Simulation summary

a 5-atom Ru cluster on TiN(111), with a full layer of O in the places of the next N (lowest form found, unreacted with the surface) was studied in RPBE (remark: the same calculation in r2SCAN+rVV10 missed its lab check; rests on an intact structure that is metastable against reacting with the surface; an idealized termination), where its reaction energy for dissociation into adsorbed fragments of 3 and 2 atoms equals 4.08 eV.